Calculations on an F atom (bonded to In of the surface; accepting 2 H bonds from O) of reacted HF (split into F (on In) and H (on O)) on hydroxylated (111) surface of bixbyite-type In2O3 with a bridging OH coverage of 3.4 nm⁻² (coverage 0.56 per nm²) with HSE06 ΔSCF on r2SCAN+rVV10 geometries (remark: its lab check passed, but had no case like this; other products may be lower) yield a F 1s binding energy (referenced to the vacuum level of the adsorbate-free surface, calibrated to one measured line) of 687.71 eV.

Calculations on an F atom (in F4Mo; bonded to Mo; one of 2 alike) of reacted MoF6 (split into F4Mo (on Ta) and 2 × F (on Ta)) on bare θ-TaN(0001), ending in Ta (coverage 1.12 per nm²) with PBEsol ΔSCF on r2SCAN+rVV10 geometries (remark: its lab check passed, but had no case like this; the surface is metastable, as it has a lower form; other products may be lower) yield an EB(F 1s) (EF = 0, calibrated to one experimental line) of 684.07 eV.

Calculations on an added F atom (bonded to 3 Mo at 2.17 to 2.21 Å; 1.9 Å into the monolayer MoS2 from the interface) at an S vacancy with added 2 F (charge +2; 1.2 Å into the monolayer MoS2 from the interface) in a stack of amorphous SiO2 on monolayer MoS2 with PBEsol ΔSCF on HSE06+D3(BJ) geometries (remark: atoms' shifts narrowly missed their lab check; one small model of the interface; a final state kept from drawing electrons into an empty level) yield a F 1s binding energy referenced to the valence band maximum of monolayer MoS2, single-line calibrated of 685.99 eV.

With r2SCAN ΔSCF on r2SCAN+rVV10 geometries, we obtain for an F atom (in F3Ti; bonded to Ti; one of 3 alike) of the adsorbed product of the step O-H* + TiF4 → O-TiF3* + HF on hydroxylated anatase TiO2(001) slab with 4.7 terminally bound OH per nm² of surface (coverage 0.78 per nm²) (remark: its lab check passed, but had no case like this; the real surface's full reconstruction is left out; the product may have lower forms) a F 1s binding energy (referenced to the vacuum level of the adsorbate-free surface, calibrated to one measured line) of 690.04 eV.

Calculations on a surface F atom (bonded to Mo of the adsorbate; 2.6 Å above the adsorbate-free surface's top heavy atom) beside reacted MoO2Cl2 (turned into Cl2FMoO2 (with F from the slab, on F and Ga)) on GaN(10-10), with one F on each top Ga and one H on each top N (coverage 1.01 per nm²) with PBEsol ΔSCF on r2SCAN+rVV10 geometries (remark: its lab check passed, but had no case like this; other products may be lower) yield a F 1s binding energy (referenced to the vacuum level of the adsorbate-free surface, calibrated to one measured line) of 690.34 eV.

Calculations on an F atom (bonded to 2 W of the surface; one of 2 alike) of reacted SF4 (split into S (on W) and 4 × F (on W)) on bare W(110) (coverage 0.88 per nm²) with RPBE ΔSCF on r2SCAN+rVV10 geometries (remark: its lab check passed, but had no case like this; other products may be lower) yield an EB(F 1s) (EF = 0, calibrated to one experimental line) of 684.45 eV.

Calculations on an added F atom (bonded to 2 Al at 1.78 to 2.00 Å with an angle of 110°; 1.4 Å into the amorphous Al2O3 from the interface) at a regular As-As bond with added F (charge -1; 0.2 Å into the In0.5Ga0.5As from the interface) in a stack of As-terminated In0.5Ga0.5As(001) capped with Al2O3 with r2SCAN ΔSCF on HSE06 geometries (remark: atoms' shifts narrowly missed their lab check; one small model of the interface; the alloy is an ordered stand-in; the passivant doesn't stay bonded at the defect) yield a F 1s BE referenced to the In0.5Ga0.5As VBM (calibrated to a single experimental peak) of 685.78 eV.

With PBEsol ΔSCF on r2SCAN+rVV10 geometries, we obtain for an F atom (in a molecule with no bond to the surface; bonded to C; one of 8 alike) of intact adsorbed octafluorocyclobutane on clean amorphous InGaZnO4 surface (coverage 0.86 per nm²) (remark: its lab check passed, but had no case like this; one small patch, and a learned potential made the glass) a F 1s binding energy (referenced to the vacuum level of the adsorbate-free surface, calibrated to one measured line) of 693.84 eV.